InGa6As7 (space group R3m) (+1.6% biaxial strain in the (11-20) plane) was studied in PBEsol, where its strain-induced change in total energy equals 4.903 meV per atom and its avg. in-plane stress (+ = tension) equals 2.147 GPa.

trigonal Cd3SSeTe (space group P3m1, No. 156) ((11-20) plane strained biaxially by -3%, remaining dimensions unchanged) was studied in PET-OMAD-S (machine-learned potential), where its strain-induced change in total energy equals 19.18 meV per atom and its avg. in-plane stress (+ = tension) equals -3.775 GPa.

YTiGe (space group P4/nmm) (ε$_{biax}$ = +2.4% in the (001) plane) was studied in MACE-MPA-0 (machine-learned potential), where its strain-induced change in total energy equals 12.53 meV per atom and its avg. in-plane stress (+ = tension) equals 3.860 GPa.

Within PBE, KLaPdO$_3$ (space group C2/m) (ε$_{biax}$ = +0.8% in the (010) plane) is found to have a strain-induced change in total energy of 0.717 meV per atom and an avg. in-plane stress (+ = tension) of 1.071 GPa.

Within LDA, orthorhombic GeSe (ε_[001] = -1.5%, uniaxial) (remark: doubtful: it relaxed to a cell whose proportions differ from the given one's by over 8%) is found to have a strain-induced change in total energy of 0.411 meV per atom and a uniaxial stress (tension positive) of -0.366 GPa.

wurtzite GaN (space group P63mc) (+0.75% biaxial strain in the (0001) plane) was studied in PBEsol, where its strain-induced change in total energy equals 1.598 meV per atom and its avg. in-plane stress (+ = tension) equals 3.126 GPa.

Within PBE+D3(BJ), BiSb$_3$Te$_6$ (space group Cm) (ε$_{biax}$ = +1.2% in the (100) plane) is found to have a strain-induced change in total energy of 1.907 meV per atom and an avg. in-plane stress (+ = tension) of 0.788 GPa.

Within PET-OMat-S (machine-learned potential), LuAgS$_2$ (space group I4$_1$/amd) (ε$_{biax}$ = -0.8% in the (100) plane) is found to have a strain-induced change in total energy of 0.947 meV per atom and an avg. in-plane stress (+ = tension) of -0.890 GPa.

Na3As-type Li$_3$P (ε$_{biax}$ = +1% in the (11$\bar{2}$0) plane) was studied in r²SCAN, where its strain-induced change in total energy equals 0.889 meV per atom and its avg. in-plane stress (+ = tension) equals 0.988 GPa.

hexagonal BN (ε_[1$\bar{1}$00] = -3%, uniaxial) was studied in LDA, where its strain-induced change in total energy equals 22.40 meV per atom and its uniaxial stress (tension positive) equals -27.31 GPa.

Within PET-OMAD-S (machine-learned potential), GeSi5 (space group Cm) (+2.4% biaxial strain in the (001) plane, other dimensions held) is found to have a strain-induced change in total energy of 14.75 meV per atom and an avg. in-plane stress (+ = tension) of 4.233 GPa.

Within r²SCAN, In$_3$GaN$_4$ (space group Pm) (ε_[010] = +3%, uniaxial) is found to have a strain-induced change in total energy of 6.881 meV per atom and a uniaxial stress (tension positive) of 5.040 GPa.